Task: estimate the r2SCAN+rVV10 result for the tetragonal (P42/nmc) phase of HfO2 doped with Gd on 6.25% of cation sites, with 1.56% of the O sites vacant for charge compensation (Hf30Gd2O63 SQS supercell, one configuration, matched to the polar phase's (001) plane at 0% biaxial strain, own lowest-energy orientation) (remark: not checked against measurements; the tetragonal cell is distorted, and is tetragonal only on average).
Answer: middle edge of the pseudocubic cell 5.099 Å

Task: estimate the r2SCAN meta-GGA result for an O atom (bonded to 4 Zn; to 3 Zn without the defect; 3.62 Å from the defect) at interstitial H (charge -1; as a hydroxyl; nearest metals Zn at 2.4 Å, Zn at 2.6 Å, Zn at 2.7 Å, Zn at 2.7 Å and Zn at 2.7 Å) in amorphous Ga-Zn oxide (Ga:Zn = 1:5) (remark: not checked against measurements; a learned potential made the glass; metals trap two of the electrons, and in HSE06 such forms are almost never as stable as charge +1; includes a lasting rearrangement of the glass; without the cell's charged background, about 0.2 eV higher per unit of positive charge; with the core hole its sign may differ).
Answer: initial-state O 1s binding-energy shift (relative to its element's mean in the defect-free film) 0.14 eV and initial-state O 1s binding-energy shift (relative to the same atom without the defect) 0.62 eV

Q: What does r2SCAN meta-GGA give for a freestanding 2.97 nm (112) film of tetragonal Al3Ti (space group No. 139) (D0_22 structure, 13 atomic layers thick) (remark: magnetic here, unlike the bulk, perhaps spuriously; functionals differ widely on its moments)?
A: The density of states at the Fermi level is 0.425 states/(eV atom).

Task: estimate the r2SCAN + one-dimensional multiphonon theory with HSE06 coupling result for As on Si's site next to As on Si's site in diamond cubic Si (space group Fd-3m) (net spin 1 μB at charge +1 and 0 μB at charge 0) (remark: it has rearranged away from the named sites; the pair isn't bound at some charges; one vibration describes it poorly; such values missed their lab check badly, and real capture can be far faster).
Answer: direct multiphonon capture cross-section at 300 K (hole capture at charge 0) 9.3e-16 cm²

Q: What does r2SCAN meta-GGA give for an O atom (bonded to 3 Ga; 3.67 Å from the defect) at an O vacancy (charge +2; the missing O was bonded to 3 Ga; nearest metals Ga at 1.9 Å, Ga at 1.9 Å, Ga at 2.0 Å, Ga at 3.1 Å and Ga at 3.2 Å) in a-Ga2O3 (remark: such values missed their lab check; a learned potential made the glass)?
A: The quadrupole coupling C_Q of ¹⁷O is 5.94 MHz and the field-gradient asymmetry η is 0.23.

Q: What does HSE06 hybrid DFT give for the Hf-vacancy pair (Hf_Al–V_Al) in α-Al2O3 (charge -1, spin 1/2, about C1 symmetry, nucleus: O with 4 Al at 1.86 to 2.02 Å, 2.5 Å from the atom with the most spin) (remark: the sign means little, as η is near 1)?
A: The quadrupole coupling eQVzz/h of ¹⁷O is 0.98 MHz and the field-gradient asymmetry η is 0.99.

Task: estimate the ωB97X-D3(BJ) result for gas-phase silyl group transfer between CoCl2 and SiH2Cl2 producing Co(SiHCl2)Cl and HCl.
Answer: Co-Cl distance (reacting bond in the first reactant) 2.09 Å, Co-Cl Mayer bond order (reacting bond in the first reactant) 1.13, Hirshfeld charge on the Co in the first reactant 0.44 e, H-Si distance (reacting bond in the second reactant) 1.47 Å and H-Si Mayer bond order (reacting bond in the second reactant) 0.94

Task: estimate the HSE06 ΔSCF on r2SCAN geometries result for the P-Si pair (P_C–Si_C) in 4H-SiC (space group No. 186) (4H polytype, charge +1, on the C site with 4 Si at 1.88 to 1.90 Å and the C site with 4 Si at 1.89 Å, atom: P with 4 Si at 2.13 to 2.15 Å, part of the defect) (remark: such values missed their lab check, which had only other elements).
Answer: core-level P 2p binding-energy shift (relative to P on Si's site at charge +1) -3.13 eV

Q: What does BEEF-vdW on rescaled rev-vdW-DF2 geometries give for the Si-terminated MnP-type RhSi(011) surface with one Si atom of its top plane replaced by Sc (lattice parameters b < a < c) (remark: the same calculation in rev-vdW-DF2 missed its lab check on pure metals)?
A: The substitution energy (Sc taken from solid Sc, Si returned to solid Si) is -0.37 eV and the segregation energy (from the like site 4.2 Å deep, negative if this site is favored) is -1.30 eV.

Q: What does B3LYP-D4/C-PCM give for the second intermediate in the cleavage of the Ga–N bond of the GaN cluster model Ga(OH)F(H2O)-NHGa(OH)2(H2O) by HF2⁻ in aqueous solution (3 further explicit waters, etchant at 1 mol/L, a path on which the metal first binds the new group; at this point: with the bond whole and a new group other than water on the metal)?
A: The Ga-N distance (bond to the leaving group) is 2.031 Å.

Q: What does r2SCAN meta-GGA give for an O atom (bonded to 1 In, 1 Ga and 1 Zn; 3.71 Å from the defect) at an O vacancy with one H 2.3 Å away (charge +1; as H on metal; the missing O was bonded to 1 In, 1 Ga and 1 Zn; the metals nearest to the vacant site are In at 2.1 Å, Zn at 2.4 Å, Ga at 3.3 Å, In at 3.5 Å and Zn at 3.7 Å) in low-density a-InGaZnO4 (ρ = 5.24 g/cm³) (remark: such values missed their lab check; a learned potential made the glass; includes a lasting rearrangement of the glass)?
A: The quadrupole coupling C_Q of ¹⁷O is 5.70 MHz and the field-gradient asymmetry η is 0.22.

Q: What does r2SCAN-D4/SMD//B3LYP-D4 with 12 explicit outer waters give for the reaction of [Sn(OH)4(H2O)2] with C10H16N2O8 in water to give [Sn(C10H12N2O8)(H2O)2] and 4 H2O (ligand, in any protonation state: ethylenediaminetetraacetate) (remark: not checked against measurements, and ωB97M-V/SMD's mean absolute error on binding constants is 2.5 log units)?
A: The log10 of the equilibrium constant at 25 °C is 13.4.